PBEsol+DMFT run on Al3IrTi2 [P63/mmc, no. 194], substitutional Ag on the Ir site, 1 in 6 finished: largest lasting moment of a d shell in the paramagnet = 0.450 μB, largest instantaneous moment of a d shell = 1.685 μB
PBEsol+DMFT run on MnY2Se4 [I41/amd, no. 141], substitutional Ga on the Mn site, 1 in 4 finished: largest lasting moment of a d shell in the paramagnet = 4.810 μB, largest instantaneous moment of a d shell = 4.830 μB